Computed values

- ordered Cd$_{0.25}$Zn$_{0.75}$Se$_{0.75}$Te$_{0.25}$ [R3m, #160]: PET-MAD-S 1.6 (machine-learned potential) elastic constant C$_{44}$ 20.79 GPa, Poisson's ratio from the Hill-averaged bulk and shear moduli 0.303, longitudinal sound velocity v$_{l}$ (polycrystalline) 3.947 km s⁻¹, transverse acoustic velocity v$_{T}$ in polycrystalline form 2.097 km s⁻¹, θ$_{D}$ from elastic constants 236.7 K
- NiAlSn [F$\bar{4}$3m, #216]: DFT-PBEsol elastic constant C$_{44}$ 54.27 GPa, isotropically averaged Drude plasma energy 7.134 eV, orientationally averaged ρλ figure of merit 9.768 10⁻¹⁶ Ω m², Poisson's ratio from the Hill-averaged bulk and shear moduli 0.298, longitudinal sound velocity v$_{l}$ (polycrystalline) 5.317 km s⁻¹, transverse acoustic velocity v$_{T}$ in polycrystalline form 2.854 km s⁻¹
- Cu4TiTe4 [I-42m]: PET-OMat-S (machine-learned potential) elastic constant C$_{44}$ 28.35 GPa, Poisson's ratio from the Hill-averaged bulk and shear moduli 0.297, longitudinal sound velocity v$_{l}$ (polycrystalline) 3.696 km s⁻¹, transverse acoustic velocity v$_{T}$ in polycrystalline form 1.984 km s⁻¹, θ$_{D}$ from elastic constants 228.2 K
- Cd$_{6}$SSe$_{2}$Te$_{3}$ [P3m1, #156]: PET-OMAD-S (machine-learned potential) elastic constant C$_{44}$ 12.22 GPa, Poisson's ratio from the Hill-averaged bulk and shear moduli 0.360, longitudinal sound velocity v$_{l}$ (polycrystalline) 3.366 km s⁻¹, transverse acoustic velocity v$_{T}$ in polycrystalline form 1.576 km s⁻¹, θ$_{D}$ from elastic constants 169.0 K
- Al2B5N6P [R3m]: PET-MAD-S 1.6 (machine-learned potential) elastic constant C$_{44}$ 157.4 GPa, Poisson's ratio from the Hill-averaged bulk and shear moduli 0.238, Vickers hardness H$_{V}$ from an empirical formula 25.72 GPa, longitudinal sound velocity v$_{l}$ (polycrystalline) 12.21 km s⁻¹, transverse acoustic velocity v$_{T}$ in polycrystalline form 7.158 km s⁻¹, θ$_{D}$ from elastic constants 1184 K
- SrCuSn [P6$_{3}$/mmc, #194]: PET-MAD-S 1.6 (machine-learned potential) elastic constant C$_{44}$ 24.99 GPa, Poisson's ratio from the Hill-averaged bulk and shear moduli 0.323, longitudinal sound velocity v$_{l}$ (polycrystalline) 3.484 km s⁻¹, transverse acoustic velocity v$_{T}$ in polycrystalline form 1.782 km s⁻¹, θ$_{D}$ from elastic constants 197.9 K
- Zr$_{2}$CO [P4mm, #99]: SevenNet-l3i5 (machine-learned potential) elastic constant C$_{44}$ 65.04 GPa, Poisson's ratio from the Hill-averaged bulk and shear moduli 0.325, longitudinal sound velocity v$_{l}$ (polycrystalline) 7.021 km s⁻¹, transverse acoustic velocity v$_{T}$ in polycrystalline form 3.575 km s⁻¹, θ$_{D}$ from elastic constants 507.4 K
- HgCuSe$_{2}$ [P3m1, #156]: PET-OMAD-S (machine-learned potential) elastic constant C$_{44}$ 10.20 GPa, Poisson's ratio from the Hill-averaged bulk and shear moduli 0.405, longitudinal sound velocity v$_{l}$ (polycrystalline) 3.200 km s⁻¹, transverse acoustic velocity v$_{T}$ in polycrystalline form 1.278 km s⁻¹, θ$_{D}$ from elastic constants 150.1 K
- Ta2MoCr [Fm-3m]: DFT-PBEsol elastic constant C$_{44}$ 57.80 GPa, Poisson's ratio from the Hill-averaged bulk and shear moduli 0.357, longitudinal sound velocity v$_{l}$ (polycrystalline) 4.980 km s⁻¹, transverse acoustic velocity v$_{T}$ in polycrystalline form 2.351 km s⁻¹, θ$_{D}$ from elastic constants 316.5 K
- KRbCa2AsSb [P4mm]: PET-OMAD-S (machine-learned potential) elastic constant C$_{44}$ 5.52 GPa, Poisson's ratio from the Hill-averaged bulk and shear moduli 0.298, longitudinal sound velocity v$_{l}$ (polycrystalline) 3.275 km s⁻¹, transverse acoustic velocity v$_{T}$ in polycrystalline form 1.757 km s⁻¹, θ$_{D}$ from elastic constants 176.8 K
- Mo$_{3}$W$_{2}$Ru [P4/mmm, #123]: SevenNet-0 (machine-learned potential) elastic constant C$_{44}$ 26.21 GPa, Poisson's ratio from the Hill-averaged bulk and shear moduli 0.454, longitudinal sound velocity v$_{l}$ (polycrystalline) 4.855 km s⁻¹, transverse acoustic velocity v$_{T}$ in polycrystalline form 1.409 km s⁻¹, θ$_{D}$ from elastic constants 190.8 K
- Na$_{2}$TiF$_{6}$ [P$\bar{3}$1m, #162]: PET-MAD-S 1.6 (machine-learned potential) elastic constant C$_{44}$ 38.55 GPa, Poisson's ratio from the Hill-averaged bulk and shear moduli 0.281, longitudinal sound velocity v$_{l}$ (polycrystalline) 5.292 km s⁻¹, transverse acoustic velocity v$_{T}$ in polycrystalline form 2.922 km s⁻¹, θ$_{D}$ from elastic constants 415.8 K
- Ti$_{4}$WCo$_{3}$ [P4/mmm, #123]: EAM (force field) elastic constant C$_{44}$ 91.73 GPa, Poisson's ratio from the Hill-averaged bulk and shear moduli 0.346, longitudinal sound velocity v$_{l}$ (polycrystalline) 5.270 km s⁻¹, transverse acoustic velocity v$_{T}$ in polycrystalline form 2.557 km s⁻¹, θ$_{D}$ from elastic constants 347.4 K
- DyAu3Ga2 [P6/mmm]: MACE-MPA-0 (machine-learned potential) elastic constant C$_{44}$ 25.99 GPa, Poisson's ratio from the Hill-averaged bulk and shear moduli 0.361, longitudinal sound velocity v$_{l}$ (polycrystalline) 3.195 km s⁻¹, transverse acoustic velocity v$_{T}$ in polycrystalline form 1.491 km s⁻¹, θ$_{D}$ from elastic constants 184.9 K
- Re$_{3}$Si$_{4}$ [I4/mmm, #139]: PET-OMat-S (machine-learned potential) elastic constant C$_{44}$ 75.59 GPa, Poisson's ratio from the Hill-averaged bulk and shear moduli 0.301, longitudinal sound velocity v$_{l}$ (polycrystalline) 5.750 km s⁻¹, transverse acoustic velocity v$_{T}$ in polycrystalline form 3.068 km s⁻¹, θ$_{D}$ from elastic constants 430.5 K
- ordered MgS$_{0.2}$Te$_{0.8}$ [I$\bar{4}$m2, #119]: MACE-MPA-0 (machine-learned potential) elastic constant C$_{44}$ 18.27 GPa, Poisson's ratio from the Hill-averaged bulk and shear moduli 0.346, longitudinal sound velocity v$_{l}$ (polycrystalline) 4.147 km s⁻¹, transverse acoustic velocity v$_{T}$ in polycrystalline form 2.010 km s⁻¹, θ$_{D}$ from elastic constants 212.1 K